Calculated properties

## intermetallic Hf₂NiAl₃ (space group P6₃/mmc, hexagonal), neutral antisite Al on the Ni sublattice (Al_Ni), 36-atom simulation cell
DFT-PBEsol results
near-Fermi-level density of states (DOS, window half-width ≈ 0.4 eV): 0.758 states/eV per atom

## Pd9PtAl4 (space group P1), close pair
hybrid DFT (HSE06) results
remark: doubtful: it includes the strain energy of another functional's geometry
pair binding energy (negative = bound): 0.171 eV

## intermetallic HfZrAg (110) surface (space group P4/mmm, tetragonal), 9.0-Å-thick slab
hybrid DFT (HSE06) results
remark: doubtful: it includes the strain energy of another functional's geometry
surface energy γ: 1.98 J m⁻²

## beryllium zinc selenide (BeZn₃Se₄) (space group P4̄3m, cubic), Sb dopant on a Zn site (Sb_Zn), 1 of 12 replaced
hybrid DFT (HSE06) results
calculated energy gap between occupied and unoccupied states: 1.052 eV
total spin magnetic moment of the cell: 1 μ_B
highest spin moment of any atom: 0.337 μ_B